Calculations on FGdTe [#62] with PBE+U yield a total magnetic moment per atom of 0.00 μ_B/atom.

Calculations on KFe2S6 [Fd-3m] (at 8 GPa) with DFT-PBE (remark: not the ground state) yield a total magnetic moment per atom of 0.29 μ_B/atom.

Calculations on Fe4Ni [#69] (+1% biaxial strain in the (001) plane) with DFT-PBEsol yield a total magnetic moment per atom of 1.93 μ_B/atom. Experiment gives unstrained Fe0.8Ni0.2 (alloy) a saturation moment per atom of 2.22 μB.

Calculations on MgMnSe2 [#164] with DFT-PBE (remark: not the ground state) yield a total magnetic moment per atom of 1.25 μ_B/atom.